surface reaction CHCO_ads → CHC_ads + O_ads on Ru(0001) with 11.8 × 10¹⁴ cm⁻² of preadsorbed O, lateral cell area: 1.02 nm² / harmonic transition-state theory on r²SCAN+rVV10//rev-vdW-DF2 (remark: the same calculation in rev-vdW-DF2 missed its lab check on clean surfaces' barriers) / log10 of the backward rate constant in s⁻¹ (300 °C, per site at unit coverages): -3.6
*RhF₆ + *AlCl₃ → *RhF₅ + *AlCl₃F on the mixed Al/Rh-terminated RhAl(110) surface / harmonic transition-state theory on RPBE//rev-vdW-DF2 (remark: only an estimate, as no saddle converged) / log10 of the backward rate constant in s⁻¹ (300 °C, per site at unit coverages): -19.9